First-principles data

formula  system  method  remark  result
an O vacancy near the interface of amorphous SiO2 on amorphous InGaZnO4  2.2 Å into the amorphous InGaZnO4 from interface 1, at a site bonded to 1 Ga + 1 In + 1 Zn  DFT-HSE06  one site in one model; one charge is only metastable; the glass itself may hold the carrier; a lower structure may be missing; this method missed its lab check  thermodynamic transition level ε(+2/+1) relative to the valence band maximum of amorphous InGaZnO4 3.27 eV; conduction band minimum of amorphous InGaZnO4 minus the (+2/+1) charge transition level -0.64 eV; thermodynamic transition level ε(+2/+1) relative to the valence band maximum of amorphous SiO2 3.64 eV; conduction band minimum of amorphous SiO2 minus the (+2/+1) charge transition level 3.83 eV
V_O with NH added, near the amorphous Al2O3/amorphous InGaZnO4 interface  a-InGaZnO4 side of interface 1, d = 1.5 Å  DFT-r2SCAN  one site in one model; one charge is only metastable; the glass itself may hold the carrier; the same calculation in HSE06 missed its lab check  thermodynamic transition level ε(+2/+1) relative to the valence band maximum of amorphous InGaZnO4 1.66 eV